Calculated properties

Al2AsSb (R3m), (11-20) surface, 10.5 Å film by PBEsol → surface energy γ 0.6 J m-2
tetragonal Ti2ZrPb3O9 (P4mm), V_Pb⁰ (site 3 of 3), 30-atom supercell by PBE+U (remark: doubtful: the moment doesn't fit the electron count, so bands are partly filled on this k-mesh) → M_tot per cell 0.955 Bohr magnetons, largest atomic spin magnetic moment 0.110 Bohr magnetons
triclinic TaYBr3Cl5 (P1) by r2SCAN → computed energy band gap 1.6 eV
cubic ordered Cd0.75Zn0.25Te (P-43m), Cl_Te, 1 out of 16 by PW91 (remark: doubtful: it includes the strain energy of another functional's geometry) → energy of substitution 0.2 eV
rock-salt titanium nitride(110) slab, film thickness 7.5 Å by WC → DOS within ~0.2 eV of E_F 0.496 states/eV per atom
rhombohedral ordered Sn1.5Ge1.5N4 (R-3m), V_Ge⁰ (6-fold site), 28-atom supercell by revPBE → M_tot per cell 4 Bohr magnetons, largest atomic spin magnetic moment 0.539 Bohr magnetons
CaTi4P6O24 (R-3) by PBEsol → a-axis length 8.467 Å, c 21.92 Å [experiment: a = 8.375, c = 22.061 Å (NaSiCON type)]
rhombohedral PbSiGe2(11-20) slab (R3m), film thickness 8.5 Å by LDA (remark: doubtful: it includes the strain energy of another functional's geometry) → surface energy γ 0.8 J m-2
monoclinic ordered TiSi0.75Ge0.25 (P2/m) by LDA → DOS within ~0.4 eV of E_F 0.583 states/eV per atom
Mn3Sn (P63/mmc), (0001) surface, 8.5 Å film by LDA → total magnetic moment per atom 1.4 μB per atom
hexagonal NbSSe (P-6m2) by PBE+D3(BJ) (remark: doubtful) → DOS within ~0.4 eV of E_F 0.700 states/eV per atom
Al2TaNbO8 (Cm) by PBEsol → conduction-band effective mass 2.44 mₑ
trigonal Pb3S2Se(11-20) slab (P-3m1), film thickness 4.3 Å by PBEsol → electron affinity 3.2 eV
rhombohedral SnSi6C7 (R3m), B_C (site 2 of 7), B doping level: 4.76% by r2SCAN (remark: doubtful) → M_tot per cell 0.120 Bohr magnetons, largest atomic spin magnetic moment 0.024 Bohr magnetons
NiCu2Li (P4/mmm), Mg substituting for Li, 1 in 8 by PBEsol → DOS within ~0.4 eV of E_F 0.431 states/eV per atom
orthorhombic AuSr2C(001) slab (Cmcm), film thickness 7.5 Å by PBEsol → surface energy γ 0.6 J m-2